DFT results

With GGA-PBEsol, we obtain for a neutral missing Zr atom (site 2 of 3) in CN4Nb2Zr3 [Cm, monoclinic] (30-atom cell, from the pure elements) a defect formation energy of 2.98 eV.
Calculations on Cr2NRh [R3m, rhombohedral] with GGA-PBEsol yield an elastic Debye temperature of 626.1 K.